Formula	Space group	Case	Theory	Remark	Result	measured
AuCrS2	R-3m	(01-12) surface, ending in S over AuCr	r²SCAN	-	surface energy γ 0.6 J/m^2	-
Sn2SiS4	#14	(100) face, Sn-terminated, with S beneath, from the bulk band edges	r2SCAN+rVV10	-	ionization potential (IP) 5.2 eV	-
BaCu(SeO3)2	#31	(100) face, Se-terminated, with O beneath, from the bulk band edges	r²SCAN	-	ionization potential (IP) 5.2 eV	-
BaSi4O9	P321	interstitial Ba	r2SCAN with HSE06 band edges	further charges may be stable	ZPL (h⁺ capture at q = +1) 4.73 eV; relaxation energy E_rel (hole capture, initial charge +1) 0.42 eV; average phonon energy for hole capture in charge state +1 83 meV; lower-bound estimate of the Huang–Rhys parameter S for hole trapping in charge state +1 5.0; classical hole capture barrier (q = +1) 11.17 eV; photoluminescence peak energy for radiative recombination of a valence-band hole with the defect in charge state +1 4.31 eV	-
wurtzite InAs	P63mc	(21-30) surface, ending in InAs over InAs	r2SCAN+rVV10	-	directionally averaged tensile surface stress 0.4 N/m	-
Ba5Si2N6	#19	N_Si center, 4a site at x = 0.19, y = 0.38, z = 0.15, in equilibrium with the competing phases the host would decompose into	r2SCAN with HSE06 band edges	-	defect formation energy at mid-gap 3.01 eV	-
LaMg2Al9	#166	(10-11) face, Mg-terminated, with Al beneath and, on the other side, Al-terminated, with 2 Al, Al and 2 Al beneath	r²SCAN	-	mean specific surface energy 0.93 J/m^2; isotropic part of the mean tensile surface stress 1.5 N/m	-
Cu2CdSiTe2S2	#42	H_i center	HSE	-	transition level (+/-) above Ev 0.66 eV; transition level (+/-) below Ec 0.51 eV	-
BaSi2O2N2	#60	Al_Si center, under the most favorable growth conditions for the defect	r2SCAN with HSE06 band edges	further charges may be stable	energy of formation for net charge 0 with the electron chemical potential at the VBM 2.60 eV; energy of formation for net charge -1 with the electron chemical potential at the VBM 3.67 eV	-
CaTa2O6	Pm-3	(100) surface, ending in half a plane of CaO2 over O, from the bulk band edges	HSE	-	electron affinity 4.0 eV	-
Hg2ZnS3	#36	Li_Zn center, under the most favorable growth conditions for the defect	r2SCAN with HSE06 band edges	-	energy of formation for net charge +1 with the electron chemical potential at the VBM 0.38 eV; energy of formation for net charge -1 with the electron chemical potential at the VBM 1.01 eV	-
NaGe3P3	#26	(010) face, NaP-terminated, with Ge beneath	r²SCAN	-	surface energy γ 0.3 J/m^2	-
FeRh4Ge2	#166	(01-12) face, Fe-terminated, with 2 Rh beneath	r²SCAN	-	vacuum work function 4.0 eV	-
Ag2MgGaF7	#74	one gallium and one magnesium atom with their lattice sites swapped, charge: 0	r²SCAN	-	formation energy of a pair of neighbouring anti-site defects 0.34 eV	-
Cs3AsSe4	#62	(010) face, Cs-terminated, with Se beneath	r2SCAN+rVV10	-	directionally averaged tensile surface stress 0.2 N/m	-
2H-BaNiO3	P63/mmc	Cl on O's site	r2SCAN with HSE06 band edges	further charges may be stable	spectral width of the emission at T = 300 K (h⁺ capture, initial q = 0) 0.48 eV	-
BiZn2VO6	#2	(010) face, ZnO-terminated, with O beneath, from the bulk band edges	r²SCAN	-	electron affinity 3.7 eV	-
half-Heusler NbRuSb	#216	(111) face, Sb-terminated, with Ru beneath, from the bulk band edges	HSE	-	electron affinity 4.1 eV	-
cadmium selenide	#186	Se_i center	HSE	-	double donor level (2+/+) above Ev 0.33 eV; double donor level (2+/+) below Ec 1.22 eV; donor level (+/0) above Ev 0.40 eV; donor level (+/0) below Ec 1.15 eV	-
antifluorite potassium hexachloroplatinate	-	(110) face, terminated by 2 Cl, with K2PtCl2 beneath, from the bulk band edges	r2SCAN+rVV10	-	ionization potential (IP) 7.5 eV	-
BaCu2SnSeS3	P1	(110) surface, ending in SeS over Cu, from the bulk band edges	r2SCAN+rVV10	-	electron affinity 4.2 eV	-
La3CuSiS7	#173	Cu_La center	r2SCAN with HSE06 band edges	further charges may be stable	unpaired electron count at charge 0 0.00; unpaired electron count at charge -1 1; unpaired electron count at charge -2 0.00	-
Y0.25Sc0.75VO4	#141	statistically disordered mixed crystal	HSE	-	calculated band gap including spin-orbit coupling 4.22 eV; calculated bowing parameter b of the energy gap 0.16 eV	-
Hf2Pd2InBi	#122	(001) face, Hf2InBi-terminated, with 2 Pd beneath, from the bulk band edges	r²SCAN	-	ionization potential (IP) 4.2 eV	-
Ba3SrBiO6	#148	(11-20) face, Ba2O-terminated, with O beneath, from the bulk band edges	r²SCAN	-	ionization potential (IP) 2.3 eV	-
orthorhombic arsenic pentoxide	-	Ge_As center, 4a site at x = 0.12, y = 0.65, z = 0.9, in equilibrium with the competing phases the host would decompose into	r2SCAN with HSE06 band edges	-	energy of formation for net charge +1 with the electron chemical potential at the VBM 1.62 eV; energy of formation for net charge 0 with the electron chemical potential at the VBM 1.82 eV; energy of formation for net charge -1 with the electron chemical potential at the VBM 3.35 eV	-
Fe5B2P	I4/mcm	(001) surface, ending in P over 2 Fe	r²SCAN	-	vacuum work function 5.0 eV	-
wurtzite zinc sulfide	-	Al_Zn center	HSE	-	donor level (+/0) above Ev 3.40 eV; donor level (+/0) below Ec 0.04 eV	ZnS (phase not stated): defect level below the conduction band = 0.1 eV (for Al, donor, approximate), defect level below the conduction band = 0.1 eV (for Al, donor, Al on Zn site)
Ba2AsSe3Br	#62	La_Ba center, 4c (0.16, 0.25, 0.69)	HSE	-	transition level (+/-) above Ev 2.04 eV; transition level (+/-) below Ec 0.56 eV	-
Lu0.208Y1.792O3	#206	statistically disordered mixed crystal	HSE	-	calculated Eg 5.6 eV	-
zinc-blende boron nitride	-	interstitial arsenic (As_i) diffusion, q = -1	r²SCAN	this method missed its lab check	migration energy for three-dimensional diffusion 6.71 eV	-
Nb2Rh2GaSb	#122	(101) face, terminated by half a layer of Rh, with NbSb, Rh and NbGa beneath, from the bulk band edges	HSE	-	electron affinity 3.6 eV	-